Calculated properties

DFT-PBEsol run on Hf2TiVN4 (space group #65) finished: density of states within about 0.2 eV of the Fermi energy = 0.423 states/eV per atom, DOS spin polarization near E_F = -7.20 %, maximum local spin moment = 1.086 μB
DFT-r2SCAN run on AgNiAsCl (space group R3m), +1.5% biaxial strain in the (0001) plane finished: density of states within about 0.2 eV of the Fermi energy = 0.700 states/eV per atom, ⟨v_F⟩ = 2.633 10⁵ m/s
DFT-PBEsol run on RuCo2Si3 (space group #123) finished: density of states within about 0.2 eV of the Fermi energy = 0.524 states/eV per atom, Drude ħω_p (rms average over x, y and z) = 4.696 eV, Drude ħω_p (ab-plane component) = 5.380 eV, bare c-axis plasma frequency ω_p,c = 2.878 eV, direction-averaged ρλ = 10.70 10⁻¹⁶ Ω m², ρλ perpendicular to the c-axis = 7.894 10⁻¹⁶ Ω m²
LDA (VWN) run on CoNiSi (space group #216), constrained to the PtNiSi lattice finished: density of states within about 0.2 eV of the Fermi energy = 1.837 states/eV per atom, ⟨v_F⟩ = 1.729 10⁵ m/s, DOS spin polarization near E_F = -68.30 %, maximum local spin moment = 1.348 μB
DFT-PBE run on LaPt2GeSn (space group #25), +3% uniaxial deformation along [001] finished: density of states within about 0.2 eV of the Fermi energy = 0.599 states/eV per atom
DFT-PBEsol run on Pd4GeTi (space group P-6m2), at 6 GPa finished: density of states within about 0.2 eV of the Fermi energy = 0.707 states/eV per atom
DFT-PBE run on WVN2 (space group #44) finished: density of states within about 0.2 eV of the Fermi energy = 0.497 states/eV per atom, ⟨v_F⟩ = 4.031 10⁵ m/s
PBE+D3(BJ) run on SnBi2S6 (space group #146) finished: density of states within about 0.2 eV of the Fermi energy = 0.472 states/eV per atom
rSCAN run on HfZrN2 (space group P-6m2), -2.4% biaxial strain in the (0001) plane finished: density of states within about 0.2 eV of the Fermi energy = 0.270 states/eV per atom
DFT-PBEsol run on Fe2CoPt2Ir3 (space group Pmm2), -1% biaxial strain in the (010) plane finished: density of states within about 0.2 eV of the Fermi energy = 1.103 states/eV per atom, DOS spin polarization near E_F = 3.47 %, maximum local spin moment = 2.818 μB, total energy per atom referenced to zero strain = 3.576 meV atom⁻¹, ⟨σ_∥⟩ (tension positive) = -4.270 GPa
DFT-PBEsol run on TaNbAsP (space group Imm2), -0.75% biaxial strain in the (001) plane (remark: doubtful: the average over energy may be far from the value at the Fermi level itself, and can even change the other way) finished: density of states within about 0.2 eV of the Fermi energy = 0.163 states/eV per atom
DFT (LDA) run on ordered Ge0.75Sn0.25 (space group #12) finished: density of states within about 0.2 eV of the Fermi energy = 0.059 states/eV per atom